DFT results

compound	space group	case	theory	remark	result
Ni₃CuO	Pm3̄m, cubic	Cu-site Cd, substituted fraction x = 1/8	WC	-	density of states N(E) averaged over approximately EF ± 0.4 eV 1.100 states/eV per atom
V₆Ga₂CN	C2/m, monoclinic	-	SevenNet-l3i5 (machine-learned potential)	-	bulk modulus B 181 GPa
Ba₆O₅F	C2/m, monoclinic	(010)-oriented surface, thickness t = 17.4 Å	optB88-vdW	-	density of states N(E) averaged over approximately EF ± 0.2 eV 0.237 states/eV per atom
NiAl3	Pnma	As substituting for Al (3-fold site), 1 in 24	HSE	-	substitutional energy 0.7 eV
BaCuAg₂In	I4mm, tetragonal	-	GGA-PBEsol	-	theoretical electronic band gap 0.0 eV
BaMgTe₂O₇	Ama2, orthorhombic	Ba-site Na, substituted fraction x = 1/4	GGA-PBEsol	doubtful	net μ_spin per cell 0.353 Bohr magnetons; max. atomic spin moment ms 0.081 Bohr magnetons
BeAg2SnTe4	I-42m	Hg substituting for Ag, 1 in 8	SevenNet-l3i5 (machine-learned potential)	-	substitutional energy -0.1 eV
Ti₄CoBi₂	I4/mcm, tetragonal	(101)-oriented surface, thickness t = 4.4 Å	LDA	-	density of states N(E) averaged over approximately EF ± 0.2 eV 1.361 states/eV per atom
AgCu4F8	C2/m	neutral Cu vacancy (site 2 of 2), 26-atom cell	BEEF-vdW	-	net μ_spin per cell 6.488 Bohr magnetons; max. atomic spin moment ms 0.698 Bohr magnetons
Fe₂PdB₂	P4/mbm, tetragonal	-	r²SCAN	-	polycrystalline shear wave velocity 3.524 km/s; Debye temperature ΘD from the average sound velocity 548.7 K
Sr₅S₄Se	C2/m, monoclinic	(100)-oriented surface, thickness t = 12.3 Å	LDA	-	theoretical electronic band gap 1.2 eV
Ge₇SSe₂Te₄	Cm, monoclinic	Te-site As (site 2 of 4), substituted fraction x = 1/12	HSE	-	theoretical maximum bandgap in the neighbourhood of the Fermi energy 0.492 eV; theoretical E_gap (HOMO-LUMO) 0.000 eV
ZrTaSn2Se8	P2/m	sheet, 1 layer	HSE06+D3(BJ)	doubtful: it includes the strain energy of another functional's geometry	E_form -0.6 eV per atom
Sc₅PdNi₄	P4/mmm, tetragonal	neutral Pd antisite on the Sc site (site 1 of 3), 40-atom cell, μi = μi(pure element)	r2SCAN+rVV10	doubtful: it includes the strain energy of another functional's geometry	defect formation enthalpy ΔHf 0.6 eV
Y₃AgCu₂	P4/mmm, tetragonal	(110)-oriented surface, thickness t = 4.9 Å	GGA-PBEsol	-	surface formation energy 1.1 J/m^2
Sc₅PtIn₄	P4/mmm, tetragonal	(101)-oriented surface, thickness t = 9.6 Å	HSE	-	work function Φ 3.5 eV
Ru₂PtNiAl₄	R3̄m, rhombohedral	(112̄0)-oriented surface, thickness t = 4.2 Å	GGA-PBEsol	-	density of states N(E) averaged over approximately EF ± 0.2 eV 0.741 states/eV per atom
Ba₃Zn₂Ge₄	C2/m, monoclinic	-	PET-OMat-S (machine-learned potential)	-	bulk modulus B 40 GPa
LuNi₄Cd	F4̄3m, cubic	neutral Ni antisite on the Cd site, supercell of 24 atoms	r²SCAN	-	density of states N(E) averaged over approximately EF ± 0.4 eV 1.013 states/eV per atom
Sr₂PtCu₃As₄	P4̄m2, tetragonal	-	rSCAN	-	density of states N(E) averaged over approximately EF ± 0.4 eV 0.385 states/eV per atom
TaTi₃Cu₆Ga₂	Cm, monoclinic	-	r²SCAN	-	mean bond length at the Ti site for 12-fold coordination 2.710 angstrom; mean bond length at the Ta site for 12-fold coordination 2.715 angstrom
LaRhAgGa₂	P4/nmm, tetragonal	(100)-oriented surface, thickness t = 8.6 Å	GGA-PBEsol	-	work function Φ 3.9 eV
In3AlSb4	P3m1	(11-20) surface, 9.1 Å film	r²SCAN	-	CBM depth below vacuum 3.7 eV
MgY₂Cu₂	P4/mbm, tetragonal	neutral Mg antisite on the Y site, supercell of 30 atoms	r2SCAN+D3(BJ)-ATM	-	density of states N(E) averaged over approximately EF ± 0.4 eV 0.781 states/eV per atom
V₃S₅	P1, triclinic	-	r²SCAN	doubtful	lattice constant a 5.574 angstrom; lattice constant b 7.124 angstrom; unit-cell parameter c 7.842 angstrom
NaAg₂TlSe₂	P3̄m1, trigonal	Se-site Br, substituted fraction x = 1/18	r2SCAN+D4+SOC	doubtful: it includes the strain energy of another functional's geometry	substitutional energy 0.0 eV
BaSrGeAs2	P21	-	PET-OMAD-S (machine-learned potential)	-	GH 21.52 GPa; aggregate Young's modulus Y (VRH) 54.07 GPa; highest Γ-point phonon frequency of the simulation cell 268.3 cm⁻¹; energy of mixing ΔE_mix (reference states: Ba₂GeAs₂ and Sr₂GeAs₂, both in space group P21/c) 7.134 meV per atom; VRH Poisson's ratio 0.256; aggregate compressional wave velocity VP 3.568 km/s
Ti₂CrRh	P4/mmm, tetragonal	(110)-oriented surface, thickness t = 6.4 Å	GGA-PBEsol	-	magnetic moment per atom 0.5 Bohr magnetons per atom
K₂BF₆	Cm, monoclinic	(010)-oriented surface, thickness t = 7.8 Å	r²SCAN	-	density of states N(E) averaged over approximately EF ± 0.2 eV 0.613 states/eV per atom
BaAg12	C2/m	neutral Ag interstitial, 26-atom cell, Ba-rich	GGA-PBEsol	-	defect formation enthalpy ΔHf 1.1 eV
RhAu₈	I4/mmm, tetragonal	-	r²SCAN	-	mean atomic volume 17 Å^3/atom
CdHg₂Te₃	I4̄m2, tetragonal	Hg-site Ga, substituted fraction x = 1/10	HSE	-	theoretical maximum bandgap in the neighbourhood of the Fermi energy 0.332 eV; theoretical E_gap (HOMO-LUMO) 0.000 eV